First-principles data

| crystal | space group | functional | WF [eV] |
|---|---|---|---|
| (310) Co$_3$P surface | I$\bar{4}$, no. 82 | DFT-r2SCAN | 4.35 |
| (310) Zr$_3$Zn$_2$O surface | P4$_1$32, no. 213 | DFT-r2SCAN | 3.68 |